Computed values

Within DFT-PBEsol, tetragonal YSc2InAs4 (I4/mmm) (remark: without LO-TO splitting) is found to have a highest phonon wavenumber at q = 0 (without LO–TO splitting) of 237 cm⁻¹.